Calculated properties

DFT-r2SCAN run on Y6Ni23 (space group R3m, No. 160) finished: calculated band-gap energy = 0.00 eV
G0W0 with spin-orbit coupling run on CdZn2BeTe4 (space group P-42m, No. 111) finished: calculated band-gap energy = 2.45 eV
DFT-HSE06 run on wurtzite BeTe (space group P6_3mc, No. 186) finished: calculated band-gap energy = 2.90 eV [experiment: BeTe (F-43m): band gap = 2.8 eV]
DFT-HSE06 run on CuHgInTe3 (space group Cm, No. 8) finished: calculated band-gap energy = 0.55 eV